Task: estimate the ωB97M-V/SMD//B3LYP-D4 result for the combined attack of HF and H3O⁺ on a SiH2(GeH3)-GeH3 cluster representing SiGe with Si–Ge bond rupture in aqueous medium (associative mechanism, 3 additional explicit waters, preformed etchant complex at 1 mol/L) (remark: this method missed its lab check; in ωB97M-V/SMD it lies below a neighboring minimum, so is no barrier from that side).
Answer: Gibbs energy of the third transition state relative to the separated reactants (2 H transfers, 25 °C) 119.3 kJ/mol